r2SCAN meta-GGA predicts that a Mg_Si-Mg_Si pair in alpha-quartz SiO2 (net charge -2 e) has a Bader charge of O (one atom 3.3 Å from the defect's centre) of -1.58 e, a Bader charge of Si (one atom 3.4 Å from the defect's centre) of 3.20 e, a Bader charge of Si (one atom 3.5 Å from the defect's centre) of 3.21 e, a Bader charge of O (one atom 3.5 Å from the defect's centre) of -1.64 e, a Bader charge of Si (one atom 3.6 Å from the defect's centre) of 3.21 e and a Bader charge of Si (one atom 3.8 Å from the defect's centre) of 3.21 e.